{"compound": "Ge(100)-(2×1), with one H on each dimer atom", "system": "etch step (*Ge)2(*GeH)Ge(OH) + H2O(g) + H2O(g) → (*Ge)2Ge(OH)2 + *GeH2 + H2O(g) (H2O breaking the Ge-Ge dimer bond, with a second H2O as the proton's relay), 1.28 nm² cell", "method": "rev-vdW-DF2//r2SCAN+rVV10", "remark": "not checked against measurements", "co-adsorption energy of both molecules before reaction (negative if bound) [eV]": -0.90, "reaction energy (from the separated reactants to the separated products) [eV]": -0.20, "reaction energy (from the separated reactants to the adsorbed products, before desorption) [eV]": -0.52, "desorption energy of the gaseous product [eV]": 0.32}
{"compound": "hydroxylated bixbyite Y2O3(111), with 3.1 bridging OH per nm²", "system": "etch step *Y + *OH + HF(g) + H2O(g) → *Y-F + H2O(g) + H2O(g) (HF turning OH into H2O, with H2O as the proton's relay), 1.94 nm² surface cell", "method": "rev-vdW-DF2//r2SCAN+rVV10", "remark": "not checked against measurements", "co-adsorption energy of both molecules before reaction (negative if bound) [eV]": -1.42, "reaction energy (from the separated reactants to the separated products) [eV]": -0.61, "reaction energy (from the separated reactants to the adsorbed products, before desorption) [eV]": -2.28, "desorption energy of both gaseous products [eV]": 1.67}
{"compound": "SnO₂(110) (rutile) with a fluorinated surface of 4.7 terminal and 4.7 bridging F per square nanometre", "system": "etch step *SnF2 + *O + HF(g) + HF(g) → *SnF2-F + *O-H + HF(g) (HF splitting its H-F bond over SnF2 and O, with a second HF as the proton's relay), initial-state d(Sn–O) = 2.02, 2.02, 2.03, 2.03 Å, d(Sn–F) = 2.08, 2.08 Å, 1.29 nm² surface cell", "method": "RPBE//r2SCAN+rVV10", "remark": "not checked against measurements; sensitive to the slab's thickness", "co-adsorption energy of both molecules before reaction (negative if bound) [eV]": 0.02, "reaction energy (from the separated reactants to the separated products) [eV]": 1.72, "reaction energy (from the separated reactants to the adsorbed products, before desorption) [eV]": 1.46, "desorption energy of the gaseous product [eV]": 0.25}
{"compound": "amorphous Si3N4 with 4.3 NH2 and 4.3 NH per nm²", "system": "etch step (*N)2(*NH)SiF + HF(g) + NH3(g) → (*N)2SiF2 + *NH2 + NH3(g) (HF breaking the Si-N back bond (to *NH), with NH3 as the proton's relay), at the Si that starts bonded to F at 1.61, N at 1.70, N at 1.78 and N at 1.82 Å, whose 1.70 Å bond breaks, 1.16 nm² cell", "method": "rev-vdW-DF2//r2SCAN+rVV10", "remark": "not checked against measurements; a proton is already shared or passed in the adsorbed state; one patch of a glass that a learned potential made; one site of one small amorphous model; the surface is metastable, as it has a lower form", "co-adsorption energy of both molecules before reaction (negative if bound) [eV]": -1.57}
{"compound": "Si(100)-(2×1), with one OH and one H on each dimer, and every OH on the same side of the row", "system": "etch step (*Si)2(*SiH)Si(OH) + HF(g) + HF(g) → (*Si)2SiF(OH) + *SiH2 + HF(g) (HF breaking the Si-Si dimer bond, with a second HF as the proton's relay), 1.18 nm² cell", "method": "ωB97M-V//r2SCAN+rVV10", "remark": "not checked against measurements; the surface is metastable, as it has a lower form", "co-adsorption energy of both molecules before reaction (negative if bound) [eV]": -1.33, "reaction energy (from the separated reactants to the separated products) [eV]": -1.52, "reaction energy (from the separated reactants to the separated products, at the best site found) [eV]": -1.58, "reaction energy (from the separated reactants to the adsorbed products, before desorption) [eV]": -1.99, "desorption energy of the gaseous product [eV]": 0.47}
{"compound": "amorphous SiO2 with 4.1 OH per nm²", "system": "etch step (*O)Si(OH)3 + H2O(g) + NH3(g) → *OH + NH3(g) + Si(OH)4(g) (H2O breaking the last Si-O back bond, with NH3 as the proton's relay; once the site has reacted with 2 H2O), at the Si that starts bonded to O at 1.60, O at 1.61, O at 1.63 and O at 1.64 Å, whose 1.63 Å bond breaks, 1.45 nm² cell", "method": "rev-vdW-DF2//r2SCAN+rVV10", "remark": "not checked against measurements; one patch of a glass that a learned potential made; one site of one small amorphous model; the reference surface relaxed to a lower form; the surface is metastable, as it has a lower form", "co-adsorption energy of both molecules before reaction (negative if bound) [eV]": -1.49, "reaction energy (from the separated reactants to the separated products) [eV]": 0.78, "reaction energy (from the separated reactants to the separated products, at the best site found) [eV]": 0.65, "reaction energy (from the separated reactants to the adsorbed products, before desorption) [eV]": -1.17, "desorption energy of both gaseous products [eV]": 1.95}
{"compound": "Si0.5Ge0.5(100)-(2×1), with one H on each dimer atom", "system": "etch step (*Ge)2(*SiH)Ge(OH) + H2O(g) + H2O(g) → (*Ge)(*SiH)Ge(OH)2 + *GeH + H2O(g) (H2O breaking the Ge-Ge back bond, with a second H2O as the proton's relay), 1.22 nm² cell", "method": "r2SCAN+rVV10", "remark": "not checked against measurements; one random arrangement of the alloy", "co-adsorption energy of both molecules before reaction (negative if bound) [eV]": -1.03, "reaction energy (from the separated reactants to the separated products) [eV]": 0.34, "reaction energy (from the separated reactants to the adsorbed products, before desorption) [eV]": -0.17, "desorption energy of the gaseous product [eV]": 0.51}